[PBEsol+DMFT] Co2 Cu5 (space group No. 71): largest lasting moment of a d shell in the paramagnet = 1.105 μB, largest instantaneous moment of a d shell = 1.639 μB, mass enhancement of the quasiparticles = 3.070
[hybrid DFT (HSE06)] Co3 P2 Rh2 Sr1 (space group No. 8): volume = 14.3 Å³ per atom